Calculated properties

## atomic Br adsorbate on dimer-reconstructed Si(100)-(2×1) carrying one H per dimer atom, 0.85/nm² coverage
r2SCAN+rVV10 results
remark: not checked against measurements; a bond of the surface opens
adsorption energy (negative if bound): -1.51 eV
adsorption energy (against half a free Br2 molecule): -0.34 eV

## O(2×2)/Ru(0001) surface with hcp-site O at 1/4 ML coverage, C atom (bonded to H, N and C; one of 2 alike) of intact adsorbed pyridine, adsorption density 0.99 nm⁻²
PBEsol ΔSCF on r2SCAN+rVV10 geometries results
remark: not checked against measurements
core-level C 1s binding-energy shift (relative to C bonded to H, N and C in gaseous pyridine, after adding the adsorbate-free surface's work function): -1.10 eV

## B-Nb2O5 (C2/c), interstitial B, with the pure elements as reservoirs
r2SCAN with HSE06 band edges results
remark: a lower state may be missing; not checked against measurements
formation energy with Fermi level in mid gap: -4.67 eV
most stable charge with Fermi level in mid gap: 3 e

## monoclinic (P21/c) Hf0.5Zr0.5O2 with Sm on 12.5% of the cation sites and compensating vacancies on 3.12% of the O sites, stress-free, one quasi-random Hf14Zr14Sm4O62 cell
r2SCAN+rVV10 results
effective coordination number of Sm: 6.7
mean bond length of Sm: 2.332 Å
effective coordination number of Hf: 6.5
mean bond length of Hf: 2.121 Å
effective coordination number of Zr: 6.5
mean bond length of Zr: 2.139 Å

## wurtzite GaN alloyed with Sb at 25% of the cation sites, no applied stress, one SQS realization with cell contents Ga36Sb12N48, uniformly poled (one domain)
r2SCAN+rVV10 results
remark: not checked against measurements
elastic constant C11: 229 GPa
elastic constant C12: 105 GPa
elastic constant C13: 103 GPa
elastic constant C33: 283 GPa
elastic constant C44: 71 GPa

## regular Si-O bond near the interface of HfO2/SiO2 on Si(001), 1.7 Å into the amorphous SiO2 from interface 1, the upper (001) face of Si against SiO2, total charge 0, reaction: among the atoms of Si-O + H2O, a step that breaks Hf-O and O-H and forms O-H and Si-O
HSE06 results
remark: one path at one site in one model; an end point may not be fully relaxed; not checked against measurements
reaction energy (final less initial state): 2.41 eV

## methylated amorphous SiO2 (a model of SiOCH), with 2.8 Si-CH3 and 1.4 OH per nm², reaction O-H* + TiBr4 → O-TiBr3* + HBr at a full inhibitor layer of (dimethylamino)trimethylsilane (bound by SiMe3(NMe2) + H* → SiC3H9* + C2H7N; 0.7 per nm²), 1.45 nm² cell, gas at 10 Pa
transition-state theory on r2SCAN+rVV10 results
remark: not checked against measurements; one patch of a glass that a learned potential made; the slab may have a lower form; with estimated vibrations
log10 of the net rate per site in s⁻¹, ignoring competing reactions (250 °C): -4.7
log10 of the net rate per site in s⁻¹, ignoring competing reactions (400 °C): -3.7
log10 of the net rate per site in s⁻¹, ignoring competing reactions (550 °C): -3.0

## free-standing (101) slab of tetragonal (P42/nmc) Hf0.5Zr0.5O2 with 6 cation layers, indexed on a 3.6 × 3.6 × 5.2 Å cell, Hf and Zr in alternate planes, bare, doped with 2 Y for Hf and 1 O vacancy per 45 Å² cell, dopants in the middle layers
r2SCAN+rVV10 results
remark: not checked against measurements; the doped film is only metastable; the k-mesh can miss a band edge
ionisation energy (face with the higher vacuum level): 7.15 eV
ionisation energy (face with the lower vacuum level): 6.66 eV
electron affinity (face with the higher vacuum level): 3.03 eV
electron affinity (face with the lower vacuum level): 2.54 eV
calculated band gap (counting any surface states): 4.12 eV

## monoclinic (P21/c) HfO2 with Gd on 12.5% of the cation sites and Nb on 12.5% of the cation sites, stress-free, one quasi-random Hf24Gd4Nb4O64 cell
r2SCAN+rVV10 results
effective coordination number of O: 3.3
mean bond length of O: 2.128 Å

## lanthanum and phosphorus co-doped Hf0.5Zr0.5O2, monoclinic P21/c polymorph, 6.25% and 6.25% of cation sites respectively, stress-free, Hf14Zr14La2P2O64 SQS supercell, one configuration
r2SCAN+rVV10 results
monoclinic angle: 99.2 degrees
volume per cation site: 35.67 Å³

## splitting of a free LaOF molecule into neutral LaF and O fragments
B2GP-PLYP-D3(BJ)//ωB97X-D3(BJ) results
remark: not checked against measurements
bond dissociation energy at 0 K: 7.27 eV

## gaseous HfFI3
ωB97X-D3(BJ) results
dipole moment: 0.47 D

## amorphous In-Ga-Zn oxide (In:Ga:Zn = 10:1:1), In atom (bonded to 5 O; 2.52 Å from the defect) at an O vacancy (charge 0; the missing O was bonded to 4 In; nearest metals In at 2.0 Å, In at 2.0 Å, In at 2.5 Å, In at 3.0 Å and Zn at 3.4 Å)
r²SCAN results
remark: not checked against measurements; a learned potential made the glass; it may ionize in a larger cell; with the core hole its sign may differ
initial-state In 1s binding-energy shift (relative to its element's mean in the defect-free film): 0.15 eV
initial-state In 1s binding-energy shift (relative to the same atom without the defect): 0.12 eV

## the reaction Al(CH3CH(CH2)CH3)2(CH3)* → Al(CH3CH(CH2)CH3)(CH3)* + CH3CH(CH2)CH3* on Al-terminated γ-TiAl(110)
optB88-vdW//rev-vdW-DF2 results
remark: the same calculation in rev-vdW-DF2 missed its lab check
activation barrier from the adsorbed reactant: 0.12 eV
energy of the transition state relative to the gas-phase reactant: -1.11 eV

## PtAl2 (No. 225), 0.2 atomic percent excess aluminum
r2SCAN + dilute-defect thermodynamics results
remark: this method missed its lab check on diffusion in compounds; a lower path may exist
effective activation energy at 300 °C of diffusion by the Pt vacancy, formation plus migration: 3.66 eV
effective activation energy at 300 °C of diffusion by the Al antisite-vacancy pair, formation plus migration: 3.02 eV
effective activation energy at 300 °C of diffusion by the Pt antisite-vacancy pair, formation plus migration: 7.59 eV

## gas-phase DEA channel InCl2(NSi2H6) + e⁻ → InCl2⁻ + NSi2H6
PBE0-D3(BJ)//ωB97X-D3(BJ) results
remark: not checked against measurements
thermochemical threshold energy at 0 K: -0.16 eV

## I_Ru defect 1.3 Å beneath the Al-terminated (100) surface of RuAl
rev-vdW-DF2 results
remark: metastable, as the impurity lies over 1 eV lower away from the site
height of I above the clean surface's top atoms: -1.39 Å
displacement of I from the lattice site: 0.13 Å
distance from I to the nearest Ru: 2.77 Å
distance from I to the nearest Al: 2.78 Å
Bader charge of I: -0.68 e
largest displacement of a host atom: 0.40 Å

## SiO2/4H-SiC structure with polar interfaces, Si atom (bonded to 4 O at 1.61 to 1.62 Å; 4.2 Å from the defect's centre; 5.1 Å into the amorphous SiO2 from the interface at the C face (000-1) of 4H-SiC) at interstitial H (charge +1; 3.8 Å into the amorphous SiO2 from the interface at the Si face (0001) of 4H-SiC) in a stack
r2SCAN ΔSCF on HSE06 geometries results
remark: atoms' shifts narrowly missed their lab check; one small model of the interface; a bond of the stack has broken; the frozen core made Si's shifts 12% too large in test molecules; includes this model's interface dipole
core-level Si 2p binding-energy shift (relative to the mean line inside the 4H-SiC without the defect): 3.22 eV

## non-polar orthorhombic Hf0.5Zr0.5O2 (space group Pbcn) doped with 6.25 cat.% Ce, stress-free, Hf15Zr15Ce2O64 SQS supercell, one configuration
r2SCAN+rVV10 results
remark: not checked against measurements
energy relative to the polar Pca21 phase: 86.8 meV per formula unit

## ZrO2(-111) (monoclinic, hydroxylated, bridging OH at 4.5 nm⁻²), surface Zr atom (bonded to 7 O; 1.6 Å below the adsorbate-free surface's top heavy atom) beside reacted H2S (split into SH (on Zr) and H (on O)), adsorption density 0.75 nm⁻²
PBEsol ΔSCF on r2SCAN+rVV10 geometries results
remark: its lab check passed, but had no case like this; other products may be lower; less sure for a transition metal in a compound
core-level Zr 3d5/2 binding-energy shift (relative to the substrate's own line): -0.19 eV

## rutile (TiO2), Cu dopant on a Ti site, charge +2, spin 5/2, about C1 symmetry, nucleus: O with 3 Ti at 1.91 to 2.03 Å, 3.51 Å from the atom with the most spin, mean of 2 alike
r2SCAN on HSE06 geometries results
remark: a lower, rearranged state exists; in a test radical the isotropic part was over 25% off the all-electron value
isotropic ¹⁷O hyperfine coupling a: -1.36 MHz
axial ¹⁷O hyperfine coupling b (A∥ = a + 2b): -1.18 MHz

## reduced-density amorphous InGaZnO4 (ρ = 4.75 g cm⁻³), O atom (of a hydroxyl; neighbours In at 2.23 Å (which has 5 O), In at 2.26 Å (5 O), Zn at 2.37 Å (4 O); H at 0.966 Å; 0.97 Å from the defect) at interstitial H (charge +1; as a hydroxyl; nearest metals In at 2.7 Å, In at 2.8 Å, Zn at 2.9 Å, In at 3.2 Å and In at 3.6 Å)
HSE06 on r2SCAN geometries results
remark: such values missed their lab check; a learned potential made the glass; includes a lasting rearrangement of the glass
quadrupole coupling C_Q of ¹⁷O: -6.70 MHz
field-gradient asymmetry η: 0.45

## Ir(111)-(2×2) with 0.25 ML of O in fcc sites, intact adsorbed trisilylamine, adsorption density 0.98 nm⁻²
r2SCAN on r2SCAN+rVV10 geometries results
remark: at best metastable, as a reacted form is lower
work function with the adsorbate: 4.90 eV

## zinc blende Si0.5Ge0.5 (No. 216), Ge monovacancy next to interstitial F, ordered compound, not a random alloy, M_tot(q = -1) = 2 μB, M_tot(q = -2) = 1 μB
HISS results
remark: the spin is unsure
mass-weighted displacement ΔQ between the charge states (-1/-2): 3.39 amu^½ Å
largest displacement of an atom between the charge states (-1/-2): 0.37 Å